Simulation summary

[CHGNet 0.3.0 (machine-learned potential)] europous iodide (Pnma): compression modulus = 14 GPa